Within r2SCAN+U, Ba2MnSnO6 in Fm-3m is found to have a Θ_CW of -46 K.